Calculated properties

formula & space group & method & result \\
\hline
RuIn3K3O8 & R-3m & r2SCAN meta-GGA & site moments (Ru) 1.25 μB \\
Au4HfMg & C2/m & r2SCAN meta-GGA & energy of formation -0.58 eV per atom \\
Ir3Sr2As4 & Fmmm & r2SCAN meta-GGA & interband ε2 (0.5 eV) 6.4; interband ε2 (0.75 eV) 3.0; interband ε2 (1 eV) 6.6; interband ε2 (1.25 eV) 8.3; interband ε2 (1.5 eV) 8.1; interband ε2 (2 eV) 13 \\
LiMnO5As & P-1 & r²SCAN+U & electrons per atom (filled shells, O 2p) 5.0; band centre from the valence band top (filled shells, O 2p) -3.23 eV \\
Au3Ti4Hf2C3 & C2/c & r2SCAN meta-GGA & nearest neighbours (Ti–C) 2.11 Å; nearest neighbours (Hf–C) 2.30 Å; nearest neighbours (Ti–Au) 2.82 Å \\
Be17Zr2 & R-3m & r2SCAN meta-GGA & nearest neighbours (Be–Be) 2.11 Å; nearest neighbours (Zr–Be) 2.65 Å \\
AlNaH3 & Imm2 & r2SCAN meta-GGA & energy of formation -0.16 eV per atom \\
TcPbO3 & Fd-3m & r2SCAN meta-GGA & magnetisation 0.42 T; spin polarisation at Fermi level 96 % \\
NpHgRb2Br6 & R3 & r²SCAN+U & energy of formation -1.61 eV per atom \\
In2MnZnF6 & Fm-3m & r²SCAN+U & volume 14.6 Å³ per atom \\
ferrous pyrophosphate & P21/c & r²SCAN+U & energy above hull 0.0 meV/atom; density 3.81 g/cm³ \\
LuRbF4 & Cmcm & r2SCAN meta-GGA & energy above hull 53 meV/atom; cohesive energy 5.34 eV/atom; density 4.75 g/cm³ \\
SnPt4La2Ge3 & P-4m2 & r2SCAN meta-GGA & width of hyperbolic range 0.00 eV; mean interband ε2 from 800 to 2500 nm 29 \\
UYO4 & R-3m & r²SCAN+U & electron density of states mass 14 m_e; effective density of conduction states at 300 K 1.3e+21 per cm³; distance to the next conduction band of its spin 0.01 eV; hole mass 5.9 m_e; hole density of states mass 8.2 m_e; effective density of valence states at 300 K 5.9e+20 per cm³ \\
PdBa2O3 & Immm & r2SCAN meta-GGA & elastic constant (C11) 132 GPa; elastic constant (C12) 55.4 GPa; elastic constant (C13) 64.4 GPa; elastic constant (C22) 231 GPa; elastic constant (C23) 48.1 GPa; elastic constant (C33) 188 GPa \\
In3IrSc3Si2 & P-62m & r2SCAN meta-GGA & wavelength (dip in reflectance) 530 nm; reflectance (dip in reflectance) 45 % \\